PBE predicts that the (11-20) surface of InGaAlAs3 (P3m1) (4.2 Å film) has an electron affinity (EA) of 3.59 eV.
PBEsol gives a neutral interstitial lithium atom in Sc$_4$AlN$_5$ (R$\bar{3}$m, no. 166) (40-atom cell, μ$_i$ = μ$_i$(pure element)) (remark: doubtful: it includes the strain energy of another functional's geometry) a formation energy of 1.89 eV.